DFT results

Q: What does r2SCAN+SOC give for a P<sub>S</sub> center (next to 6 Y) in Y<sub>2</sub>SrS<sub>3</sub> (space group P-3m1, no. 164) (1 in every 12 substituted)?
A: The ΔE<sub>sub</sub> is 0.37 eV.

Task: estimate the rSCAN result for NbAg (space group Pm-3m).
Answer: cell volume per atom 17.8 A^3/atom

Task: estimate the r²SCAN result for the SrGaAlSe4 (100) surface (space group P4/nbm, no. 125) (film 7.7 angstroms in thickness).
Answer: IP 6.40 eV

Q: What does HSE06 give for the (110) BiNiTe surface (space group Pmn2<sub>1</sub>, no. 31) (12.7 Å thick)?
A: The DOS within ~0.2 eV of E<sub>F</sub> is 0.459 states/eV per atom.

Q: What does PBEsol+SOC give for In substituting for Si in Al2SiO5 (space group Pnnm) (1 in 4)?
A: The total spin moment m<sub>s</sub> of the cell is 1 μ_B, the maximum site-projected spin moment is 0.422 μ_B and the highest atom-resolved orbital moment m<sub>L</sub> in absolute value is 0.001 μ_B.

Q: What does HSEsol give for the (100) SnNi<sub>2</sub>Zr<sub>2</sub> surface (space group P4<sub>2</sub>/mnm, no. 136) (3.5 Å thick) (remark: doubtful: it includes the strain energy of another functional's geometry)?
A: The specific surface energy is 2.17 J m⁻².

Task: estimate the r²SCAN result for NiY<sub>2</sub>As<sub>2</sub> (space group P6<sub>3</sub>/mmc, no. 194).
Answer: formation energy from the elements -1.44 eV atom⁻¹

Q: What does r2SCAN+SOC give for the (001) surface of Ta2Pd4Au3 (space group C2/m) (16.3 Å film)?
A: The DOS within ~0.2 eV of E<sub>F</sub> is 0.429 states/eV per atom.

Q: What does LDA give for Ti substituting for In (site 3 of 3) in In5Al2As7 (space group I-4m2) (1 in 10) (remark: doubtful: the moment doesn't fit the electron count, so bands are partly filled on this k-mesh)?
A: The total spin moment m<sub>s</sub> of the cell is 0.556 μ_B and the maximum site-projected spin moment is 0.470 μ_B.

Task: estimate the PET-OMat-S (machine-learned potential) result for Co3Pd3HfGe4 (space group Pm).
Answer: polycrystalline shear wave velocity 2.308 km/s and Debye temperature from elastic wave velocities 315.1 K

Task: estimate the r²SCAN result for a Cl<sub>Se</sub> center in In<sub>2</sub>TeSe (space group R-3m, no. 166) (1 in every 7 substituted).
Answer: a 4.327 angstrom, lattice parameter c 20.81 angstrom, mean dopant-site bond length (CN = 6) 3.110 angstrom and change in average atomic volume 1.520 %

Q: What does PBEsol give for NiRb<sub>2</sub>Br<sub>4</sub>Cl<sub>2</sub> (space group I4/mmm, no. 139) (remark: without LO-TO splitting)?
A: The maximum zone-center phonon frequency (no LO-TO splitting) is 358 cm-1.

Task: estimate the r2SCAN+SOC result for BaSrCa2Zn2N4 (space group Amm2).
Answer: formation energy from the elements -0.68 eV atom⁻¹

Q: What does mBEEF give for the (110) surface of LaSc2Al3 (space group P4/mmm) (12.2 Å film)?
A: The work function Φ is 3.49 eV.

Task: estimate the r²SCAN result for a Ge<sub>P</sub> center (site 4 of 5) in Al<sub>2</sub>In<sub>4</sub>NP<sub>5</sub> (space group Pm, no. 6) (1 in every 10 substituted).
Answer: a 6.849 angstrom, b lattice parameter 3.956 angstrom, lattice parameter c 9.852 angstrom, mean dopant-site bond length (CN = 4) 2.538 angstrom and change in average atomic volume 0.876 %

Task: estimate the r2SCAN+SOC result for AuPt<sub>2</sub> (space group P-3m1, no. 164).
Answer: cell volume per atom 15.9 A^3/atom

Q: What does r²SCAN give for a 2D sheet of LiO<sub>2</sub>Cl (space group P4<sub>2</sub>/ncm, no. 138) (number of layers: 2)?
A: The hole effective mass m<sub>h</sub>* harmonically averaged over directions is 3.267 m₀.

Q: What does PBEsol give for SnAgSb (space group F-43m, no. 216)?
A: The v<sub>L</sub> (polycrystal) is 3.099 km/s, the polycrystalline shear wave velocity is 0.767 km/s and the Debye temperature from elastic wave velocities is 88.66 K.

Q: What does r²SCAN give for a Ni<sub>Zn</sub> center in ZnAu<sub>2</sub>Sc<sub>2</sub>Mg<sub>3</sub> (space group P-4m2, no. 115) (1 in every 4 substituted)?
A: The ΔE<sub>sub</sub> is 0.31 eV.

Q: What does PET-OMAD-S (machine-learned potential) give for the (001) Ga<sub>2</sub>PtCa surface (space group Cmcm, no. 63) (6.9 Å thick)?
A: The specific surface energy is 1.08 J m⁻².

Q: What does PET-OMat-S (machine-learned potential) give for In2GaSbP2 (space group C2/m) (remark: doubtful)?
A: The formation energy referenced to the C2/m phases of In<sub>2</sub>GaSb<sub>3</sub> and In<sub>2</sub>GaP<sub>3</sub> is 13.97 meV atom⁻¹.

Task: estimate the PET-OMat-S (machine-learned potential) result for an Ag<sub>Zn</sub> center in kesterite CZTS (1 in every 4 substituted).
Answer: ΔE<sub>sub</sub> 1.39 eV

Task: estimate the mBEEF result for the (101) Zn<sub>3</sub>Zr<sub>2</sub>Hf surface (space group P4/mmm, no. 123) (12.4 Å thick) (remark: doubtful: it includes the strain energy of another functional's geometry).
Answer: specific surface energy 1.95 J m⁻²

Task: estimate the PBEsol result for Ba2Rh (space group P-3m1).
Answer: polycrystalline shear modulus in the Voigt-Reuss-Hill approximation 6.02 GPa, VRH Young's modulus 15.62 GPa, second-order elastic constant C<sub>11</sub> 31.40 GPa, second-order elastic constant C<sub>12</sub> 12.73 GPa, second-order elastic constant C<sub>13</sub> 7.66 GPa and second-order elastic constant C<sub>33</sub> 12.00 GPa

Task: estimate the MACE-MPA-0 (machine-learned potential) result for Mn<sub>2</sub>Ba<sub>2</sub>As<sub>2</sub>N (space group C2/m, no. 12).
Answer: cell volume per atom 21.7 A^3/atom

Q: What does HSE06 give for TiMgLi<sub>2</sub>O<sub>4</sub> (space group I-4m2, no. 119) (remark: doubtful)?
A: The m<sub>e</sub>* is 0.75 m₀.

Q: What does HSE06 give for Ni<sub>6</sub>MgP<sub>4</sub> (space group P-6m2, no. 187) (remark: doubtful: it includes the strain energy of another functional's geometry)?
A: The formation energy from the elements is -0.56 eV atom⁻¹.

Q: What does r²SCAN give for a neutral Vac<sub>La</sub> center in Al<sub>2</sub>Mn<sub>2</sub>LaC (space group P4/mmm, no. 123) (calculated in a cell of 24 atoms) (remark: doubtful: the cell may not be fully relaxed)?
A: The total spin moment m<sub>s</sub> of the cell is 17.52 μ_B and the maximum site-projected spin moment is 2.517 μ_B.

Task: estimate the r²SCAN result for a neutral Vac<sub>Hf</sub> center in Fe<sub>2</sub>HfGe (space group Fm-3m, no. 225) (32-atom supercell, referenced to the pure elements) (remark: doubtful: the run may have ended in a false, metastable or unconverged electronic or spin state).
Answer: defect formation enthalpy ΔH<sub>f</sub> 2.04 eV

Task: estimate the r2SCAN+rVV10+SOC result for the (11-20) Ti<sub>3</sub>HfAs<sub>2</sub>P<sub>2</sub> surface (space group P3m1, no. 156) (8.9 Å thick) (remark: doubtful: it includes the strain energy of another functional's geometry).
Answer: specific surface energy 1.96 J m⁻²

Task: estimate the PET-OMAD-S (machine-learned potential) result for AlAgRuTi (space group I-4m2, no. 119).
Answer: cell volume per atom 14.8 A^3/atom

Task: estimate the OFR2 result for a neutral Vac<sub>S</sub> center (site 2 of 4) in Pb<sub>6</sub>MgS<sub>7</sub> (space group P-1, no. 2) (28-atom supercell, referenced to the pure elements) (remark: doubtful: it includes the strain energy of another functional's geometry).
Answer: defect formation enthalpy ΔH<sub>f</sub> 2.43 eV